Simulation summary

| Compound | Space group | Case | Theory | Result |
|---|---|---|---|---|
| MnTe | #216 | -0.75% isotropic strain within the (111) plane | PBEsol+DMFT | largest lasting moment of a d shell in the paramagnet 4.237 μB; largest instantaneous moment of a d shell 4.296 μB |
| NbSn2SSe5 | P3m1 | - | PBEsol+DMFT | largest lasting moment of a d shell in the paramagnet 0.285 μB; largest instantaneous moment of a d shell 1.724 μB; mass enhancement of the quasiparticles 1.203 |
| DyCuNiGe2 | I-4m2 | -4.5% uniaxial strain along [100] | PBEsol+DMFT | largest lasting moment of a d shell in the paramagnet 0.055 μB; largest instantaneous moment of a d shell 0.970 μB; mass enhancement of the quasiparticles 1.124 |
| SrRhO6Br | #149 | - | PBEsol+DMFT | largest lasting moment of a d shell in the paramagnet 0.031 μB; largest instantaneous moment of a d shell 1.173 μB |
| Ti2VS2Se4 | #156 | fixed Nb2VS2Se4 cell | PBEsol+DMFT | largest lasting moment of a d shell in the paramagnet 0.611 μB; largest instantaneous moment of a d shell 1.851 μB; mass enhancement of the quasiparticles 1.533 |
| Rh4CoAl5 | P4/mmm | - | PBEsol+DMFT | largest lasting moment of a d shell in the paramagnet 0.265 μB; largest instantaneous moment of a d shell 1.359 μB; mass enhancement of the quasiparticles 1.339 |
| NbSn3S3Se5 | #6 | - | PBEsol+DMFT | largest lasting moment of a d shell in the paramagnet 0.151 μB; largest instantaneous moment of a d shell 1.663 μB; mass enhancement of the quasiparticles 1.099 |
| Sn3Ti3CoSeS | #174 | - | PBEsol+DMFT | largest lasting moment of a d shell in the paramagnet 0.238 μB; largest instantaneous moment of a d shell 1.661 μB; mass enhancement of the quasiparticles 1.249 |
| 2H-CuAlO2 | P63/mmc | +1.5% biaxial strain in the (10-10) plane, other dimensions held | PBEsol+DMFT | largest lasting moment of a d shell in the paramagnet 0.000 μB; largest instantaneous moment of a d shell 0.353 μB |
| HfTiSSe2Te | #6 | +6.75% [001]/[010] shear strain | PBEsol+DMFT | largest lasting moment of a d shell in the paramagnet 0.031 μB; largest instantaneous moment of a d shell 1.488 μB; mass enhancement of the quasiparticles 1.081 |
| TiNbZn4 | #216 | -3% isotropic strain within the (001) plane | PBEsol+DMFT | largest lasting moment of a d shell in the paramagnet 0.404 μB; largest instantaneous moment of a d shell 1.835 μB; mass enhancement of the quasiparticles 1.267 |
| Ca2CrSbO6 | #12 | - | PBEsol+DMFT | largest lasting moment of a d shell in the paramagnet 2.927 μB; largest instantaneous moment of a d shell 3.064 μB |